r2SCAN meta-GGA run on ZrCuSn (space group P6₃mc, #186) finished: incompressibility = 112 GPa
HSE06 hybrid DFT run on Cs₂KCeF₆ (space group Fm3̄m, #225) finished: theoretical direct band gap = 3.66 eV